According to PBEsol, Pt6CrMn (space group P4/mmm) (remark: doubtful) has an E_MAE (easy axis > 0) of 0.100 meV per atom and a MCA energy density (+ easy axis, − easy plane) of 1.111 MJ/m³.
According to PBEsol, the (111) fcc cobalt surface (film thickness 10.0 Å) (remark: doubtful) has an E_MAE (easy axis > 0) of 0.030 meV per atom and a magnetocrystalline anisotropy constant times film thickness, K·t (positive for an easy axis) of 0.464 mJ/m².
At the LDA level, In3ZnCo8Mn4 (space group Pm-3m) shows an E_MAE (easy axis > 0) of 0.000 meV per atom, a MCA energy density (+ easy axis, − easy plane) of 0.000 MJ/m³, a local orbital moment on the most magnetic species of 0.021 μB, an excess enthalpy over a mechanical mixture of Fm-3m MnCo2Zn and Fm-3m MnCo2In of 6.452 meV per atom, a Poisson's ratio (Hill) of 0.334 and a polycrystalline P-wave velocity of 5.745 km/s.
At the PBEsol level, the (0001) facet of Fe3Si (triiron silicide) (space group P6_3/mmc) (film thickness 4.1 Å) (remark: doubtful) shows an E_MAE (easy axis > 0) of 0.184 meV per atom and a magnetocrystalline anisotropy constant times film thickness, K·t (positive for an easy axis) of 1.131 mJ/m².
According to LDA, NiCo3Fe12 (space group Pm-3m) has an E_MAE (easy axis > 0) of 0.000 meV per atom, a MCA energy density (+ easy axis, − easy plane) of 0.000 MJ/m³, a local orbital moment on the most magnetic species of 0.051 μB, an excess enthalpy over a mechanical mixture of Fm-3m Fe3Co and Fm-3m Fe3Ni of -0.882 meV per atom, a Poisson's ratio (Hill) of 0.298 and a polycrystalline P-wave velocity of 6.455 km/s.
According to rVV10, a sheet of Mn2SSe2 (space group R-3m) (2 layers) (remark: doubtful) has an E_MAE (easy axis > 0) of -0.057 meV per atom and a magnetocrystalline anisotropy constant times film thickness, K·t (positive for an easy axis) of -0.823 mJ/m².
At the PBEsol level, the (111) Cu3Au-type Ni3Pt surface (film thickness 4.2 Å) (remark: doubtful) shows an E_MAE (easy axis > 0) of -0.310 meV per atom and a magnetocrystalline anisotropy constant times film thickness, K·t (positive for an easy axis) of -1.772 mJ/m².
According to PBEsol, the (001) PtNi surface (space group I4_1/amd) (film thickness 5.7 Å) (remark: doubtful) has an E_MAE (easy axis > 0) of -1.629 meV per atom and a magnetocrystalline anisotropy constant times film thickness, K·t (positive for an easy axis) of -11.52 mJ/m².